The etch step (*O)SiF3 + HF(g) + NH3(g) → *OH + NH3(g) + SiF4(g) (HF breaking the last Si-O back bond, with NH3 as the proton's relay; once the site has reacted with 2 HF) on low-cristobalite SiO2(101) with 4.9 NH2 per square nanometre (cell area 1.63 nm²) was studied in RPBE//r²SCAN+rVV10 (remark: r2SCAN+rVV10 missed its lab check on barriers; the surface is metastable, as it has a lower form), where its activation barrier (from the adsorbed state) equals 0.72 eV, its transition-state energy (relative to the separated reactants) equals 0.11 eV and its reverse barrier (from an intermediate) equals 0.46 eV.